First-principles data

Formula & Symmetry & Theory & Volume [Å³/atom] \\
\hline
GaN$_2$Y & P3$_1$21, #152 & PET-OMAD-S (machine-learned potential) & 13.6 \\
As$_2$MgP$_2$ & P2$_1$/c, #14 & DFT (PBEsol) & 21.2 \\
In3Bi2SbS6 & Cm & vdW-DF2 & 30.6 \\
HfMg$_2$N$_2$P$_2$Ti & P$\bar{1}$, #2 & DFT (r2SCAN) & 14.8 \\